Computed values

CdMg3SeTe3 (P3m1) was studied in AK13, where its hole mass (harmonic mean over directions) equals 0.561 m_e.

Li2InGaSe4 (I-4) (at 3 GPa) was studied in B3LYP, where its theoretical band gap equals 3.19 eV.

Within HISS, ScNi3B2 (P6/mmm) is found to have a theoretical band gap of 0.00 eV.

Within WC, SnGe7 (I-42m) is found to have a volume of 24.3 Å³ per atom.

Ti<sub>5</sub>ZrC<sub>6</sub> (P-3m1) was studied in r2SCAN meta-GGA, where its resistivity from phonons at 300 K (in the basal plane) equals 14.41 μΩ cm, its resistivity from phonons at 300 K (along c) equals 15.49 μΩ cm, its electron-phonon coupling constant λ equals 0.219 and its electrons' mean free path at 300 K equals 19.10 nm.

Within DFT (PBEsol), TaNb<sub>2</sub>VC<sub>4</sub> (Pmmm) is found to have a theoretical band gap of 0.00 eV.

NbTi<sub>3</sub>C<sub>4</sub> (R-3m) was studied in DFT (PBEsol), where its lowest optical phonon at the zone centre (negative if imaginary) equals 138.8 cm⁻¹, its resistivity from phonons at 300 K (in the basal plane) equals 20.78 μΩ cm, its resistivity from phonons at 300 K (along c) equals 16.79 μΩ cm, its electron-phonon coupling constant λ equals 0.421 and its electrons' mean free path at 300 K equals 7.500 nm.

In the lab, In0.5Al0.5N (alloy, wurtzite, P63mc) shows an optical gap of 2.56 eV (film, sputtered on sapphire, degenerate n-type 10^20-10^21 cm-3, Burstein-Moss shifted). ordered In<sub>0.5</sub>Al<sub>0.5</sub>N (Pmn2<sub>1</sub>) (+1.6% uniaxial strain parallel to [010]) was studied in HLE16, where its theoretical band gap equals 1.68 eV.

Within r2SCAN+rVV10, CoPtNi4 (P2/m) is found to have a net magnetic moment of 0.91 μB per atom.

Ca2CdZnSe2S2 (C2) was studied in r2SCAN meta-GGA, where its formation energy equals -1.42 eV per atom.

Within PET-OMat-S (machine-learned potential), SnZnZr<sub>4</sub> (I422) is found to have a bulk modulus of 100 GPa.

Within HSE12s, AgKCsF<sub>5</sub> (Pmmm) (remark: doubtful: it relaxed to a cell whose proportions differ from the given one's by over 8%) is found to have a theoretical band gap of 2.24 eV.